First-principles data

With scalar-relativistic r2SCAN, we obtain for a pair of neutral Co and Ni atoms in vacuum (lowest electronic state found, classical scattering by the repulsive part of the potential, Ni striking Co at rest, by laboratory energy) (remark: not checked against measurements) a S_n at 200 eV of 313 eV Å², a S_n at 599 eV of 589 eV Å², a S_n at 1996 eV of 1060 eV Å² and a S_n at 5988 eV of 1690 eV Å².
With ωB97M-V/SMD//B3LYP-D4, we obtain for the third transition state in the aqueous cleavage of the Ge-O bond of GeCl(OH)2-OGeH3 (a cluster model of GeO2) by F⁻ (3 further explicit waters, etchant at 1 mol/L, associative path; at this point: 2 H transfers) a Wiberg bond index of the Ge–O bond to the leaving group of 0.56, an IAO net charge q(Ge) of the central atom of 1.60 e and an IAO-derived partial atomic charge on the O being displaced of -0.92 e.